When Nb$_{2}$W (I4/mmm, No. 139) is calculated with PBEsol+DMFT, the maximum PM-phase persistent d-shell moment is 0.080 Bohr magnetons, the largest unscreened (instantaneous) d-shell local moment is 1.723 Bohr magnetons and the mass enhancement factor is 1.067.